Calculated properties

CrNiRh2 intermetallic (space group No. 123), (110) surface by DFT-r2SCAN -> surface energy γ 2.40 J/m²
Na2HgSiTe4 (space group I-4) by DFT-HSE06 -> calculated min. direct gap 2.16 eV, calculated fundamental gap including spin–orbit effects 1.97 eV
Rb2In7Bi intermetallic (space group No. 99) by HSE06 with spin-orbit coupling -> E_g(HSE06) − E_g(HSE06+SOC) 0.00 eV
Ag2 Be1 Ge1 Se4 (space group No. 82) by r2SCAN+rVV10 -> bulk elastic modulus 62 GPa
BaCu2SnS4 (space group P3121) by a fit to the RPA's screening (on r2SCAN's bands) -> range-separation parameter 1.23 Å⁻¹
VFeCoGa (space group F-43m) by the study of a magnetic slab (r2SCAN) -> m_surf − m_bulk for the most magnetic element 0.78 Bohr magnetons
Sr3In4Pb intermetallic (space group No. 63) by r2SCAN+rVV10 -> bulk elastic modulus 39 GPa
Zn35VO36 (space group P3m1) by DFT-r2SCAN -> shear modulus G 41 GPa, E 112 GPa
sulvanite-type Cu3NbTe4 by the study of doping limits (r2SCAN+rVV10, against HSE06's band edges) -> n-type dopability limit below the conduction-band minimum (CBM) 0.01 eV, E_F − E_V at the p-type doping limit -0.19 eV
lithium tantalum niobium oxide Li8TaNb7O24 (space group No. 146) by DFT-r2SCAN -> bulk elastic modulus 91 GPa
Mn2Fe3Ga3 (space group Pmmm), (001) surface by RPBE -> energy of hydrogen adsorption with the revised Perdew–Burke–Ernzerhof (RPBE) functional 0.07 eV, energy of nitrogen adsorption with the revised Perdew–Burke–Ernzerhof (RPBE) functional 0.14 eV, RPBE adsorption energy difference E_ads(H) − E_ads(N) -0.06 eV
titanium nickel silicide TiNi15Si24 (space group No. 156), (10-11) surface, no spin by DFT-r2SCAN -> surface energy γ 1.59 J/m²
hafnium tantalum carbide HfTa5C4 (space group No. 12) by DFT-r2SCAN -> ΔE_f -0.68 eV per atom
Ge1 Te1 Zr2 (space group No. 194) by r2SCAN+rVV10 -> D_calc 6.79 g/cm3, formation energy with respect to competing phases 217 meV/atom, crystal binding energy relative to isolated atoms 5.42 eV per atom, DOS at the Fermi level 0.55 per eV per atom
Ge1 Hf3 N1 (space group No. 63) by DFT-r2SCAN -> V/N 16.1 Å³ per atom
Ti2V3C4 (space group C2/m) by r2SCAN, for its lowest face -> surface energy 1.81 J/m², WF 4.03 eV